monoclinic P21/c Hf₀.₅Zr₀.₅O₂ co-doped with Y (9.38%) and V (9.38%) on the cation sublattice, fully relaxed, single Hf₁₃Zr₁₃Y₃V₃O₆₄ SQS
functional: r2SCAN+rVV10
density: 7.349 g/cm³
effective polar phonon frequency: 319 cm-1

solid Co(C12H28NSi2)2 (C12H28NSi2 has SMILES CC(C)(C)C(=C[Si](C)(C)C)[N-][Si](C)(C)C), molecular solid, space group: C2/c, formula units per primitive cell: 2
functional: rev-vdW-DF2
density: 1.154 g/cm³
lattice constant along the unique axis: 11.558 Å

solid La(C12H22NO2)3 (C12H22NO2 has SMILES CCC(C=C([O-])C(C)(C)C)=NCCOC), hypothetical molecular crystal built by substitution into the Nd analogue's structure, P1̄, 2 f.u. per primitive cell
functional: rev-vdW-DF2
density: 1.294 g/cm³

TiSi₂ (Fddd), randomly distributed substitutional Nb on Ti sites, 2.9 defects per 100 lattice sites, i.e. 9% of the Ti sublattice
functional: PBEsol
density: 4.31 g/cm³
volume change from the perfect crystal with as many sites (uncertain by 0.5 points or more): 0.5 %

Al (Fm-3m), randomly placed Hf atoms on Al sites, 2.9 per 100 lattice sites
functional: PBEsol
density: 3.18 g/cm³
volume change from the perfect crystal with as many sites (uncertain by 0.5 points or more): 0.9 %

amorphous Ru30Si45N25, melt-quenched
functional: PBEsol
remark: a learned potential made the glass
density: 6.03 g/cm³

polar orthorhombic (Pca21) Hf0.5Zr0.5O2 with La on 12.5% of the cation sites and Mo on 6.25% of the cation sites, stress-free, one quasi-random Hf13Zr13La4Mo2O64 cell
functional: r2SCAN+rVV10
density: 7.786 g/cm³
effective polar phonon frequency: 268 cm-1

amorphous TiB2
functional: r²SCAN
remark: not checked against measurements; a learned potential made the glass
density: 4.17 g/cm³
rough bulk modulus: 210 GPa

Rh (Fm3̄m), randomly distributed substitutional Ti on Rh sites, N_defects/N_sites = 12.0/100
functional: PBEsol
density: 11.7 g/cm³
volume change from the perfect crystal with as many sites (uncertain by 0.5 points or more): 1.3 %

Ru (P6₃/mmc), randomly distributed substitutional Mo on Ru sites, N_defects/N_sites = 3.1/100
functional: PBEsol
density: 12.6 g/cm³
volume change from the perfect crystal with as many sites (uncertain by 0.5 points or more): 0.4 %

tetragonal P42/nmc Hf₀.₅Zr₀.₅O₂ co-doped with Sc on 6.25% of cation sites and H on 3.12% of anion sites, fully relaxed, single Hf₁₅Zr₁₅Sc₂O₆₂H₂ SQS
functional: r2SCAN+rVV10
density: 8.040 g/cm³
effective polar phonon frequency: 191 cm-1

solid La(C5H4SiMe3)3 (C5H4SiMe3 has SMILES C[Si](C)(C)c1cc[cH-]c1), molecular crystal of Pbca symmetry, primitive cell containing 8 formula units
functional: rev-vdW-DF2
density: 1.386 g/cm³
shortest lattice constant: 8.327 Å
middle lattice constant: 21.782 Å
longest lattice constant: 29.109 Å

solid Fe2(acac)3(hfac)2, crystalline molecular solid, P1̄, 2 formula units per primitive unit cell, crystallographic disorder removed in the model
functional: rev-vdW-DF2
density: 1.710 g/cm³

NiSi (Pnma), randomly distributed substitutional Zn on Si sites, 6.2 defects per 100 lattice sites, i.e. 12% of the Si sublattice
functional: PBEsol
remark: a cell changed shape, which a film might not allow
density: 6.39 g/cm³
volume change from the perfect crystal with as many sites (uncertain by 0.5 points or more): 0.4 %

CuAl₂ (I4/mcm), randomly distributed substitutional Ir on Cu sites, 11.9 defects per 100 lattice sites, i.e. 36% of the Cu sublattice
functional: PBEsol
density: 6.05 g/cm³
volume change from the perfect crystal with as many sites (uncertain by 0.5 points or more): 3.2 %

solid Ba2(C9H10BN6)4 (C9H10BN6 has SMILES c1cnn([BH-](n2cccn2)n2cccn2)c1), crystalline molecular solid, C2/c, 2 formula units per primitive unit cell, crystallographic disorder removed in the model
functional: rev-vdW-DF2
density: 1.653 g/cm³
lattice constant along the unique axis: 15.912 Å